reactant-complex minimum on the gas-phase potential energy surface for the oxidative addition Mo(CH₂CHCHCH₂)₂ + CH₃CH₂I → Mo(CH₂CHCHCH₂)₂(C₂H₅)I, S = 1
functional: r2SCAN-D4//ωB97X-D3(BJ)
remark: not checked against measurements
enthalpy relative to the separated reactants at 298 K: -48.8 kJ mol⁻¹

reactant-side complex (gas-phase ligand exchange, RuH₂Cl₂ + SiH₄ → RuH₃Cl + SiH₃Cl), S = 1
functional: ωB97M-V//ωB97X-D3(BJ)
remark: not checked against measurements
enthalpy relative to the separated reactants at 298 K: -22.3 kJ mol⁻¹

the reactant complex of the gas-phase protolysis Ga(CH3)3 + HN(CH3)2 → Ga(N(CH3)2)(CH3)2 + CH4, singlet
functional: ωB97M-V//ωB97X-D3(BJ)
remark: not checked against measurements
enthalpy relative to the separated reactants at 298 K: -88.8 kJ mol⁻¹

the reactant complex of the gas-phase oxidative addition Ru(tmm)(CO)2 + SiHCl3 → RuH(SiCl3)(tmm)(CO)2, singlet; tmm: trimethylenemethane
functional: r2SCAN-D4//ωB97X-D3(BJ)
remark: not checked against measurements
enthalpy relative to the separated reactants at 298 K: -57.9 kJ mol⁻¹

product complex of the gas-phase protolysis Ir(CH2CHCHCH2)Cp + N2H4 → Ir(CH2CHCHCH2)(NH2NH) + CpH, spin-zero state
functional: PBE0-D3(BJ)//ωB97X-D3(BJ)
remark: not checked against measurements
enthalpy relative to the separated reactants at 298 K: 67.5 kJ mol⁻¹

reactant complex of the gas-phase abstraction Al(CH3CH(CH3)O)(CH3)2 + H → Al(CH3CH(CH2)O)(CH3)2 + H2, multiplicity: doublet
functional: ωB97M-V//ωB97X-D3(BJ)
remark: not checked against measurements
enthalpy relative to the separated reactants at 298 K: -28.6 kJ mol⁻¹

the product complex of the gas-phase ligand exchange SnH2Cl2 + AlH3 → SnH3Cl + AlH2Cl, singlet
functional: PBE0-D3(BJ)//ωB97X-D3(BJ)
remark: not checked against measurements
enthalpy relative to the separated reactants at 298 K: -138.4 kJ mol⁻¹

reactant complex of the gas-phase ligand exchange Cu(iPr-amd) + SiH2Cl2 → CuH + SiHCl2N(C(CH3)(NCH(CH3)2))(CH(CH3)2), singlet; iPr-amd: N,N'-diisopropylacetamidinate
functional: PW6B95-D3(BJ)//ωB97X-D3(BJ)
remark: not checked against measurements
enthalpy relative to the separated reactants at 298 K: -93.5 kJ mol⁻¹

reactant complex of the gas-phase oxidative addition Ru(dmbd)(CO)2 + HF → RuH(dmbd)F(CO)2, singlet; dmbd: 2,3-dimethylbutadiene
functional: r2SCAN-D4//ωB97X-D3(BJ)
remark: not checked against measurements
enthalpy relative to the separated reactants at 298 K: -29.7 kJ mol⁻¹

the reactant complex of the gas-phase protolysis AlCl3 + CH3CH2OH → Al(CH3CH2O)Cl2 + HCl, singlet
functional: PW6B95-D3(BJ)//ωB97X-D3(BJ)
remark: not checked against measurements
enthalpy relative to the separated reactants at 298 K: -135.3 kJ mol⁻¹

an intermediate of the gas-phase silylation Rh(hfac)(CO)2 + SiH2Cl2 → Rh(SiHCl2)(CO)2 + Hhfac, singlet, whose only reacting bonds are the old Rh-O and the new Rh-Si; Hhfac: hexafluoroacetylacetone (enol), hfac: hexafluoroacetylacetonate
functional: PBE0-D3(BJ)//ωB97X-D3(BJ)
remark: not checked against measurements
enthalpy relative to the separated reactants at 298 K: -7.0 kJ mol⁻¹

reactant-side complex (gas-phase ligand exchange, WH₃Cl₃ + BH₃ → WH₄Cl₂ + BH₂Cl), spin-zero state
functional: PW6B95-D3(BJ)//ωB97X-D3(BJ)
remark: not checked against measurements
enthalpy relative to the separated reactants at 298 K: -87.3 kJ mol⁻¹

the product complex of the gas-phase ligand exchange RuOF4 + Zn(C2H5)2 → RuO(C2H5)F3 + Zn(C2H5)F, singlet
functional: PBE0-D3(BJ)//ωB97X-D3(BJ)
remark: not checked against measurements
enthalpy relative to the separated reactants at 298 K: -253.7 kJ mol⁻¹

reactant complex (RC) of the protolysis Ta(CH₃)(NH₂)₂Cl₂(g) + NH₃(g) → Ta(NH₂)₃Cl₂(g) + CH₄(g), spin-zero state
functional: r2SCAN-D4//ωB97X-D3(BJ)
remark: not checked against measurements
enthalpy relative to the separated reactants at 298 K: -80.7 kJ mol⁻¹

the product complex of the gas-phase ligand exchange Al(CH3)2Cl + BCl3 → Al(CH3)Cl2 + BCl2CH3, singlet
functional: ωB97M-V//ωB97X-D3(BJ)
remark: not checked against measurements
enthalpy relative to the separated reactants at 298 K: -138.1 kJ mol⁻¹

the product complex of the gas-phase ligand exchange TiH2Cl2 + SiH4 → TiH3Cl + SiH3Cl, singlet
functional: r2SCAN-D4//ωB97X-D3(BJ)
remark: not checked against measurements
enthalpy relative to the separated reactants at 298 K: 77.6 kJ mol⁻¹

the product complex of the gas-phase reaction Ru(cyclo[CHCHCHCHN])(EtCp) + Si(OH)3(Si(OH)3) → Ru(Si(OH)3)(EtCp) + Si(OH)3(cyclo[NCHCHCHCH]), singlet; second reactant: a molecular model of an oxygen vacancy, which is an Si-Si bond; surface modeled: silica
functional: PBE0-D3(BJ)//ωB97X-D3(BJ)
remark: not checked against measurements
enthalpy relative to the separated reactants at 298 K: -86.2 kJ mol⁻¹

the product complex of the gas-phase abstraction Ti(CH3)Cl3 + SiH3 → Ti(CH3)Cl2 + SiH3Cl, doublet
functional: PBE0-D3(BJ)//ωB97X-D3(BJ)
remark: not checked against measurements
enthalpy relative to the separated reactants at 298 K: -83.8 kJ mol⁻¹

the reactant complex of the gas-phase ligand exchange NbH3Cp2 + AlCl3 → NbH2Cp2Cl + AlHCl2, singlet
functional: PW6B95-D3(BJ)//ωB97X-D3(BJ)
remark: not checked against measurements
enthalpy relative to the separated reactants at 298 K: -139.0 kJ mol⁻¹

product complex of the gas-phase abstraction SiH(N(CH3)2)3 + F → SiH(N(CH2)(CH3))(N(CH3)2)2 + HF, multiplicity: doublet
functional: ωB97M-V//ωB97X-D3(BJ)
remark: not checked against measurements
enthalpy relative to the separated reactants at 298 K: -216.6 kJ mol⁻¹

reactant-side complex (gas-phase ligand exchange, NbH₂Cl₃ + BH₃ → NbH₃Cl₂ + BH₂Cl), spin-zero state
functional: r2SCAN-D4//ωB97X-D3(BJ)
remark: not checked against measurements
enthalpy relative to the separated reactants at 298 K: -180.6 kJ mol⁻¹

the product complex of the gas-phase ligand exchange MoO2(acac)2 + AlCl3 → MoO2(acac)Cl + Al(acac)Cl2, singlet; acac: acetylacetonate
functional: ωB97M-V//ωB97X-D3(BJ)
remark: not checked against measurements
enthalpy relative to the separated reactants at 298 K: -189.6 kJ mol⁻¹

reactant-side complex (gas-phase ligand exchange, Ga(C₂H₅)(CH₃)₂ + Zn(C₂H₅)₂ → Ga(C₂H₅)₂(CH₃) + Zn(C₂H₅)(CH₃)), spin-zero state
functional: r2SCAN-D4//ωB97X-D3(BJ)
remark: not checked against measurements
enthalpy relative to the separated reactants at 298 K: -34.7 kJ mol⁻¹

intermediate of the gas-phase reaction Zr(N(CH3)2)4 + Si(NH2)4 → Zr(N(CH3)2)3(NH2) + Si(NH2)3(N(CH3)2), singlet, with both the old and the new bonds; second reactant: a molecular model of an amino group; surface modeled: silicon nitride
functional: PBE0-D3(BJ)//ωB97X-D3(BJ)
remark: not checked against measurements
enthalpy relative to the separated reactants at 298 K: -64.0 kJ mol⁻¹